- As2 Ge3 S3 [Pmn2_1], start: r²SCAN: G0W0@r²SCAN min. Eg^dir (G0W0, r2SCAN start) 1.39 eV, smallest vertical gap minus band gap by single-shot GW on r2SCAN orbitals 0.16 eV
- LaRePO [P4/nmm]: PBEsol with the coupling to phonons electronic specific heat coefficient γ 5.46 mJ/(mol K²)